Calculated properties

Within r²SCAN+U, Ce6WO12 (space group R-3, #148) is found to have an electrons per atom (filled shells, Ce 5d) of 1.2, a band centre from the Fermi level (filled shells, Ce 5d) of -4.76 eV, an electrons per atom (filled shells, Ce 4f) of 1.1, a band centre from the Fermi level (filled shells, Ce 4f) of -0.76 eV, an electrons per atom (filled shells, W 5d) of 3.2 and a band centre from the Fermi level (filled shells, W 5d) of -5.67 eV.
Ac2CuAlO6 (space group P4/mmm, #123) was studied in r2SCAN, where its nearest neighbours (Al–O) equals 1.90 Å, its nearest neighbours (Cu–O) equals 1.95 Å and its nearest neighbours (Ac–O) equals 2.74 Å.
Within r2SCAN, Sc2Ru5SnB2 (space group P4/mbm, #127) is found to have an electrons per atom (filled shells, Sc 3d) of 1.7, a band centre from the Fermi level (filled shells, Sc 3d) of -2.06 eV, an electrons per atom (filled shells, Ru 4d) of 7.4, a band centre from the Fermi level (filled shells, Ru 4d) of -2.30 eV, an electrons per atom (filled shells, Sn 5s) of 1.2 and a band centre from the Fermi level (filled shells, Sn 5s) of -8.42 eV.
L10 TiRh was studied in r2SCAN, where its electrons per atom (filled shells, Ti 3d) equals 2.7, its band centre from the Fermi level (filled shells, Ti 3d) equals -2.58 eV, its electrons per atom (filled shells, Rh 4d) equals 8.3 and its band centre from the Fermi level (filled shells, Rh 4d) equals -3.45 eV.
Within r2SCAN, Ca3Au (space group Pnma, #62) is found to have a plasma frequency of 2.87 eV, a rms Fermi velocity of 3.49 ×10⁵ m/s, a resistivity times mean free path of 22.5 ×10⁻¹⁶ Ω m², a lowest plasma frequency of 2.70 eV, a highest plasma frequency of 3.11 eV and a resistivity times mean free path along best axis of 19.4 ×10⁻¹⁶ Ω m².
RbLiBeTe2 (space group I-4m2) was studied in r²SCAN+rVV10, where its energy above hull equals 26 meV/atom, its cohesive energy equals 3.18 eV/atom, its density equals 4.39 g/cm³ and its formation energy with spin-orbit coupling equals -0.902 eV/atom.
C12H32Cl2CuN4O8 (space group P-1) was studied in r²SCAN+rVV10, where its electrons per atom (filled shells, C 2p) equals 3.0, its band centre from the valence band top (filled shells, C 2p) equals -5.45 eV, its electrons per atom (filled shells, O 2p) equals 4.7, its band centre from the valence band top (filled shells, O 2p) equals -4.20 eV, its electrons per atom (filled shells, Cl 3p) equals 1.4 and its band centre from the valence band top (filled shells, Cl 3p) equals -8.73 eV.
Within r²SCAN shifted to the HSE06 gap, Na3CrNp2S6 (space group C2/m) is found to have a refractive index at long wavelengths of 2.79, an electronic permittivity of 7.80, a refractive index at 589 nm of 1.86, a birefringence at long wavelengths of 0.867, a birefringence at 589 nm of 0.723 and an onset of direct absorption at 1 per μm of 1.20 eV.
PdTe2O5 (space group C2/c, #15) was studied in r²SCAN+rVV10, where its nearest neighbours (Te–O) equals 1.88 Å and its nearest neighbours (Pd–O) equals 2.04 Å.
Within r2SCAN, Ho2Mo2C3 (space group C2/m) is found to have a shear modulus of 86.1 GPa, a Young's modulus of 221 GPa, a Poisson ratio of 0.28, a density of 9.04 g/cm³, a hydrostatic bulk modulus of 169 GPa and a universal anisotropy index of 0.24.
Na2ZnRhF7 (space group Imma, #74) was studied in r2SCAN, where its hole mass (along b) equals 11 m_e, its hole mass (along c) equals 14 m_e and its hole mass (along a) equals 15 m_e.
Y2CrSbO7 (space group Imma, #74) was studied in r²SCAN+U, where its electron effective mass equals 0.70 m_e.